First-principles data

PdNb2S6 [C2/m, #12], tellurium-on-sulfur substitution (Te_S) (site 2 of 3), site fraction 1/18
functional: r2SCAN+D3(BJ)-ATM
electronic density of states near the Fermi level (within about 0.4 eV): 0.143 states/eV per atom

Cs2Ni3S4 [P63/mmc], Bi substituting for Ni, 1 in 12
functional: DFT (r2SCAN)
length of lattice vector c: 15.30 angstrom
average bond length at the dopant site (4 nearest neighbors): 2.728 angstrom
relative change in mean atomic volume: 4.143 %

MgZn2F6 [P-31m], (10-10) surface, 17.7 Å film
functional: r2SCAN+D4
VBM depth below vacuum: 7.99 eV

Ti2AgAl3 (010) [Cmmm, #65], t_film = 18.6 Å
functional: EAM (force field)
surface energy per unit area: 1.28 J/m²

TiAl2 [Cmmm, #65]
functional: DFT-PBEsol
electronic density of states near the Fermi level (within about 0.4 eV): 0.482 states/eV per atom

Ti2Ni2Ga [P4/mbm, #127]
functional: DFT-PBEsol
electronic density of states near the Fermi level (within about 0.2 eV): 0.611 states/eV per atom
Hill shear modulus: 73.26 GPa
Hill Young's modulus E_H: 191.4 GPa
elastic stiffness coefficient c11: 249.7 GPa
elastic stiffness coefficient c12: 128.3 GPa
elastic stiffness coefficient c13: 122.0 GPa

MgYGe (001) [I4/mmm, #139], t_film = 7.6 Å
functional: DFT (r2SCAN)
surface energy per unit area: 0.93 J/m²

IrCo3Ag3Cu [P-4m2], Zn substituting for Ir, 1 in 4
functional: PBEsol+DMFT
maximum dynamically screened moment of a d shell in the paramagnetic state: 1.673 Bohr magnetons
largest instantaneous d-electron local moment: 1.884 Bohr magnetons

HfSnS4 [P3m1], neutral S vacancy (site 4 of 8), 48-atom cell, from the pure elements
functional: optB88-vdW
remark: doubtful: it includes the strain energy of another functional's geometry
E_f: 1.49 eV

MgPtAgGa [F-43m, #216]
functional: r2SCAN+SOC
electronic density of states near the Fermi level (within about 0.2 eV): 0.289 states/eV per atom
mean carrier speed at the Fermi energy: 10.95 10⁵ m/s

Mg6PtGa2 [P31m, #157], tin-on-magnesium substitution (Sn_Mg) (13-fold site), site fraction 1/36
functional: optPBE-vdW
remark: doubtful: it includes the strain energy of another functional's geometry
substitution energy: 0.23 eV

ZnRhF6 [R-3, #148]
functional: DFT (r2SCAN)
cell parameter a: 4.979 angstrom
length of lattice vector c: 13.66 angstrom